DFT results

Q: What does r²SCAN+rVV10 on rev-vdW-DF2 geometries give for an ordered monolayer of the sulfonic acid C6H6O3S (R-SO3H → RSO3* + ½ H2, R = phenyl) on clean tantalum (110) surface (coverage 5.21 molecules nm⁻², 2 per surface cell) (remark: not checked against measurements)?
A: The work function of the uncoated surface is 5.02 eV.

Q: What does DFT-HSE06 give for an aluminum vacancy defect neighboring a silicon-on-aluminum substitution in wurtzite AlN (charge +1, spin 3/2, about C1 symmetry, nucleus: Al with 4 N at 1.87 to 1.92 Å, 5.05 Å from the atom with the most spin) (remark: the ground state is unsure; the isotropic part lacks core polarization)?
A: The isotropic ²⁷Al hyperfine coupling a is -10.2 MHz and the axial ²⁷Al hyperfine coupling b (A∥ = a + 2b) is 0.41 MHz.

Task: estimate the DFT-r2SCAN result for an O atom (bonded to 1 In, 1 Ga and 1 Zn; 2.70 Å from the defect) at an O vacancy holding one H (charge -1; as H on metal; the missing O was bonded to 4 In; nearest metals In at 1.7 Å, In at 1.8 Å, In at 2.2 Å, In at 2.4 Å and Zn at 3.2 Å) in amorphous In-Ga-Zn-O (In:Ga:Zn = 5:1:3) (remark: not checked against measurements; a learned potential made the glass; it may ionize in a larger cell; metals trap two of the electrons, and in HSE06 such forms are almost never as stable as charge +1; without the cell's charged background, about 0.2 eV higher per unit of positive charge; with the core hole its sign may differ).
Answer: initial-state O 1s binding-energy shift (relative to its element's mean in the defect-free film) -0.56 eV and initial-state O 1s binding-energy shift (relative to the same atom without the defect) 0.08 eV

Task: estimate the r²SCAN ΔSCF on HSE06 geometries result for an Al atom (bonded to 4 O at 1.72 to 1.87 Å; 2.0 Å from the defect's centre; 0.8 Å into the amorphous Al2O3 from the interface) at an O vacancy (charge +2; 0.6 Å into the amorphous In3GaZn2O8 from the interface) in a stack of amorphous Al2O3 on amorphous In3GaZn2O8 (remark: atoms' shifts narrowly missed their lab check; one small model of the interface; includes a wider rearrangement of the stack; atoms move off their sites; the frozen core made Al's shifts 12% off in test molecules).
Answer: core-level Al 2p binding-energy shift (relative to the mean line inside the amorphous Al2O3 without the defect) 1.09 eV

Task: estimate the r²SCAN ΔSCF on r²SCAN+rVV10 geometries result for a Cl atom (in ClSi; bonded to Si) of reacted SiCl2 (split into ClSi (on W) and Cl (on W)) on bare W(110) surface (adsorption density 0.88 nm⁻²) (remark: its lab check passed, but had no case like this; other products may be lower).
Answer: core-level Cl 2p3/2 binding energy (from the Fermi level, calibrated to one measured line) 198.95 eV

Q: What does PBEsol on HSE06 geometries give for a gallium-on-hafnium substitution neighboring an aluminum-on-hafnium substitution in ordered Hf<sub>0.5</sub>Zr<sub>0.5</sub>O<sub>2</sub> (space group Pc, No. 7) (polar orthorhombic phase, alternating Hf/Zr (001) layers, charge state -1, S = 1/2, approximately C1 symmetry) (remark: this charge is never the stable one)?
A: The net spin on all the Al atoms is -0.01 electrons, the net spin on all the Ga atoms is 0.00 electrons, the net spin on all the Hf atoms is 0.00 electrons, the net spin on all the O atoms is 1.01 electrons and the net spin on all the Zr atoms is -0.01 electrons.

Task: estimate the DFT-HSE06 result for V_C near the interface of SiO<sub>2</sub> on polar 4H-SiC surfaces (interface model 3) (SiO<sub>2</sub>/4H-SiC(000-1) (C face) interface 2, site in the 4H-SiC 3.2 Å from the interface, 4 Si neighbours) (remark: one site in one model; a metastable level; includes a wider rearrangement of the stack; the carrier is trapped on other atoms nearby; involves a charge that breaks a bond of the interface's own; this method missed its lab check).
Answer: transition level above valence band of 4H-SiC (0/-1) 2.96 eV, transition level below conduction band of 4H-SiC (0/-1) 0.17 eV, transition level above valence band of amorphous SiO2 (0/-1) 5.64 eV and transition level below conduction band of amorphous SiO2 (0/-1) 1.83 eV

Task: estimate the HSE06 ΔSCF on r²SCAN+rVV10 geometries result for a W atom (bonded to 6 C) of intact adsorbed W(CO)6 on hydroxylated monoclinic ZrO2(-111), with 4.5 bridging OH per nm² (coverage 0.75 per nm²) (remark: its lab check passed, but had no case like this; its calibration, in a metal, may not carry over; less sure for a transition metal in a compound).
Answer: core-level W 4f7/2 binding energy (from the vacuum level of the adsorbate-free surface, calibrated to one measured line) 37.23 eV

Q: What does r²SCAN+rVV10 give for the band of the rock of NH2 bonded to Si (the 3rd highest in wavenumber of 3 such; one mode per cell) at the reacting site after the step N-H* + Hf(NMe2)4 → N-Hf(NMe2)3* + HNMe2 on (0001) face of beta-Si<sub>3</sub>N<sub>4</sub> carrying 6.0 NH<sub>2</sub> sites and 6.0 NH sites per nm² (cell covering 1.5 square nanometres) (remark: such values missed their lab check in r2SCAN+rVV10; the product may have lower forms)?
A: The harmonic wavenumber with D in place of H is 669 cm-1.

Task: estimate the r²SCAN+rVV10 on rev-vdW-DF2 geometries result for an ordered monolayer of the thiol C12H10S (R-SH → RS* + ½ H2, R = biphenyl-4-yl) on clean nickel (111) surface (coverage 3.21 molecules nm⁻², 1 per surface cell) (remark: not checked against measurements; uncertain by about 0.2 μB).
Answer: change in the ferromagnetic slab's spin moment on coating -0.5 μB per molecule

Task: estimate the transition-state theory on r²SCAN+rVV10 result for the etch step Cl2(g) → Cl (held as an anion, near the surface but with no covalent bond to it) + Cl (on the site's neighbour Si and the site's own Si), with the surface's Si-Si (the named bond) parted (the first reaction of Cl2 near the Si-Si back bond of (*Ge)(*Si)SiCl2; once the site has reacted with 1 Cl2; Ge in place of one of the site's Si neighbours) on Si(100)-(2×1), with one Cl on each dimer atom (1.18 nm² cell) (remark: this method missed its lab check on barriers; another bond may react more easily; includes the strain of a crowded layer).
Answer: log10 of the rate of crossing the barrier in s⁻¹ (from the gas at 1 Torr, per free site, 25 °C) -9.1, log10 of the rate of crossing the barrier in s⁻¹ (from the gas at 1 Torr, per free site, 250 °C) -4.1, log10 of the rate of crossing the barrier in s⁻¹ (from the gas at 1 Torr, per free site, 600 °C) -1.3, log10 of the rate constant of crossing the barrier in s⁻¹ (from the adsorbed state, 25 °C) -2.7 and log10 of the rate constant of crossing the barrier in s⁻¹ (from the adsorbed state, 250 °C) 3.6

Task: estimate the r²SCAN+rVV10//rev-vdW-DF2 result for scission of surface-bound SiH(CH<sub>3</sub>)<sub>3</sub> into surface-bound SiH(CH<sub>3</sub>)<sub>2</sub> and CH<sub>3</sub> on Mo(110) predosed with O to 10.7 atoms/nm² (1.12 nm² of surface per periodic cell) (remark: the same calculation in rev-vdW-DF2 missed its lab check on clean surfaces' barriers; the layer has a lower arrangement that the search missed; a lower path, on which other bonds change too, may exist; further bonds break past the saddle).
Answer: activation barrier from the adsorbed reactant 1.79 eV and energy of the transition state relative to the gas-phase reactant 0.48 eV

Task: estimate the RPBE//rev-vdW-DF2 result for the formation of SiH<sub>3</sub>SiHSiH<sub>3</sub>* and H* from Si<sub>3</sub>H<sub>8</sub>* on the Ni/Si-terminated NiSi(111) slab with CH<sub>2</sub>CHCH<sub>2</sub> preadsorbed at a surface density of 1.7 nm⁻² (1.16 nm² of surface per periodic cell) (remark: getting through the layer probably has a higher barrier; the reactant is unbound in this method, so this means little).
Answer: activation barrier from the adsorbed reactant 0.33 eV

Q: What does DFT-r2SCAN give for a Zn atom (bonded to 4 O at 1.90 to 2.25 Å) in amorphous InZnO_x (In/Zn = 1/2) (undefected host, quenched structure no. 7) (remark: such values missed their lab check; a learned potential made the glass)?
A: The quadrupole coupling C_Q of ⁶⁷Zn is 39.0 MHz and the field-gradient asymmetry η is 0.32.

Q: What does RPBE at r²SCAN's lattice give for interstitial hydrogen neighboring an oxygen vacancy defect in wurtzite BeO (charge state -3, C1 symmetry)?
A: The bond length H-Be (the shortest at the defect, 104-site cell, one k-point) is 1.361 Å.

Q: What does r²SCAN ΔSCF on r²SCAN+rVV10 geometries give for a Si atom (in C4H10O2Si; bonded to 2 O, and to 2 O of the surface) of the adsorbed product of the step O-H* + O-Si(OEt)3* → (O)2Si(OEt)2* + EtOH (earlier: Si(OEt)4 binds at O-H and loses OEt as EtOH) on hydroxylated (0001) surface of α-Al<sub>2</sub>O<sub>3</sub> with a bridging OH density of 15.3 nm⁻² (adsorption density 0.73 nm⁻²) (remark: its lab check passed, but had no case like this; the product may have lower forms)?
A: The core-level Si 2p3/2 binding energy (from the vacuum level of the adsorbate-free surface, calibrated to one measured line) is 106.42 eV.